First-principles data

The (11-20) surface of In4AlAs5 (R3m) (8.6 Å film) was studied in PET-OMAD-S (machine-learned potential), where its surface energy per unit area equals 0.5 J/m2.
Within GGA-PBE, a sheet of Sb2Se3 is found to have a VBM depth below vacuum of 5.5 eV.
Within LDA, GaSe (P63/mmc) (remark: doubtful: it includes the strain energy of another functional's geometry) is found to have a ΔHf of -0.4 eV atom⁻¹. In experiments on GaSe (phase not stated), the formation enthalpy is -0.759 eV/atom (298 K, combustion calorimetry).
Sn5SiC6 (P31m) was studied in GGA-PBEsol, where its static k value equals 13.